r2SCAN+rVV10 gives the Nb(110)/Gd2O3(110) interface (remark: this method failed a lab check: work of separation) an ideal work of separation of 1.56 J m⁻².
r2SCAN+rVV10 predicts that the Sn(110)/ZrS(001) interface, fit 2 has an ideal work of separation of 0.794 J m⁻², a shortest interatomic distance across the interface of 3.13 Å and a ΔΦ (Sn relative to ZrS) of 1.17 eV.
r2SCAN+rVV10 gives a film of Sn(100) on TaN(11−20) (ε-TaN type) an ideal work of separation of 1.02 J m⁻², a work of adhesion Wad (at most 2γ_metal) of 1.02 J m⁻² and an equilibrium interface separation deq of 2.33 Å.
r2SCAN+rVV10 gives the Hf2Si(101)/RbSmS2(10-11) interface, fit 2 (remark: this method failed a lab check: work of separation) an ideal work of separation of 0.832 J m⁻².
r2SCAN+rVV10 gives the MgTiO3(10-14)/InP(110) interface an ideal work of separation of 0.642 J m⁻², a shortest interatomic distance across the interface of 2.16 Å and a potential step due to the interface dipole of -0.421 eV.
r2SCAN+rVV10 predicts that the Si3Ge(210) [diamond structure (310)]/Sr2Sn(001) interface has an ideal work of separation of 1.82 J m⁻², a shortest interatomic distance across the interface of 2.77 Å and a potential step due to the interface dipole of 2.38 eV.
r2SCAN+rVV10 predicts that the SrMg2As2(0001)/Cu2CdSiSe4(010) interface, fit 2 has an ideal work of separation of 0.635 J m⁻², a shortest interatomic distance across the interface of 2.22 Å and a potential step due to the interface dipole of -0.520 eV.
r2SCAN+rVV10 predicts that the Li3P(0001)/YNbO4(010) interface has an ideal work of separation of 0.578 J m⁻², a shortest interatomic distance across the interface of 1.91 Å and a potential step due to the interface dipole of -0.669 eV.
r2SCAN+rVV10 predicts that Im-3m V(100) on Fm-3m NbN(100) has an ideal work of separation of 5.36 J m⁻², a shortest interatomic distance across the interface of 1.97 Å and a ΔΦ (V relative to NbN) of 0.490 eV.
r2SCAN+rVV10 predicts that the KMgF3(110)/BaMg2As2(0001) interface has an ideal work of separation of 0.705 J m⁻², a shortest interatomic distance across the interface of 1.94 Å and a potential step due to the interface dipole of -0.556 eV.
r2SCAN+rVV10 gives the Mo3Si(100)/Y2BiO2(001) interface an ideal work of separation of 2.77 J m⁻², a shortest interatomic distance across the interface of 2.92 Å and a ΔΦ (Mo3Si relative to Y2BiO2) of 0.694 eV.
r2SCAN+rVV10 gives the NaLuS2(0001)/CaS(100) interface, fit 2 an ideal work of separation of 0.403 J m⁻², a shortest interatomic distance across the interface of 2.62 Å and a potential step due to the interface dipole of -0.809 eV.
r2SCAN+rVV10 gives the cubic TaN(100)/CuAl(001) interface, fit 3 an ideal work of separation of 2.08 J m⁻², a shortest interatomic distance across the interface of 2.09 Å and a ΔΦ (TaN relative to CuAl) of -1.38 eV.
r2SCAN+rVV10 gives the PbBrF(001)/Cu2CdSiTe4(001) interface an ideal work of separation of 0.422 J m⁻², a shortest interatomic distance across the interface of 2.62 Å and a potential step due to the interface dipole of 0.244 eV.
r2SCAN+rVV10 predicts that P-4m2 InGaSb2(100) [zincblende (110)] on Ia-3 Pr2O3(110) has an ideal work of separation of 0.569 J m⁻², a shortest interatomic distance across the interface of 2.13 Å and a potential step due to the interface dipole of 1.62 eV.
r2SCAN+rVV10 gives the TiC(100)/rock-salt NbN(100) interface, fit 2 an ideal work of separation of 1.80 J m⁻², a shortest interatomic distance across the interface of 2.07 Å and a ΔΦ (TiC relative to NbN) of 1.67 eV.
r2SCAN+rVV10 gives Fm-3m KBr(100) on P42/mnm SnO2(100), fit 2 an ideal work of separation of 0.493 J m⁻², a shortest interatomic distance across the interface of 2.54 Å and a potential step due to the interface dipole of -2.39 eV.
r2SCAN+rVV10 gives the Ar(100)/MgO(100) interface an ideal work of separation of 0.140 J m⁻², a shortest interatomic distance across the interface of 3.20 Å and a potential step due to the interface dipole of -0.315 eV.
r2SCAN+rVV10 gives Fm-3m Au(111) on Pm-3m Sr3BiN(100), fit 3 (remark: this method failed a lab check: work of separation) an ideal work of separation of 1.23 J m⁻².
r2SCAN+rVV10 gives the La2O2S(0001)/GaAs(111)B interface an ideal work of separation of 0.936 J m⁻², a shortest interatomic distance across the interface of 1.83 Å and a potential step due to the interface dipole of -1.01 eV.
r2SCAN+rVV10 predicts that the Al(100)/Ba3In2O6(001) interface (remark: this method failed a lab check: work of separation) has an ideal work of separation of 1.58 J m⁻².
r2SCAN+rVV10 predicts that the CaAg(111)/Cu(110) interface, fit 2 has an ideal work of separation of 2.22 J m⁻², a shortest interatomic distance across the interface of 2.53 Å and a ΔΦ (CaAg relative to Cu) of -1.40 eV.
r2SCAN+rVV10 predicts that Pm-3m YMg(100) on P4/nmm AgLaOS(001), fit 2 (remark: this method failed a lab check: work of separation) has an ideal work of separation of 2.67 J m⁻².
r2SCAN+rVV10 gives the YAg(110)/ZnAl2S4(110) interface (remark: this method failed a lab check: work of separation) an ideal work of separation of 1.66 J m⁻².